Calculated properties

## HgZn4SSe4 (space group No. 160)
MACE-MPA-0 (machine-learned potential) results
volume per atom: 24.3 A^3/atom